DFT results

formula	functional	remark	E(step foot) − E(terrace) [eV]
single Cr adatom at a triangular-microfacet step edge (B step) on the (111) face of Pd	RPBE	the adatom is metastable, as it's lower once it enters or rearranges the surface; the slab's magnetism may be an artefact	-0.785